With HSE06 on r2SCAN geometries, we obtain for the recoil ejection of HfF4 from the surface of rearranged form of amorphous HfO2 with F, then modified (O replaced by 2 F: 2.5 per nm²) (kick along the outward normal to the group HfF4 as a whole with ligands that it shared with its neighbours, which has 1 Hf-F, 1 Hf-O and 3 F-Hf bonds to the surface and whose Hf lies 1.86 Å below the highest atom, 1.19 nm² cell at 0 K) (remark: not checked against measurements; a learned potential made the glass) an energy to remove a neutral HfF₄ fragment to infinity without any relaxation of 11.26 eV.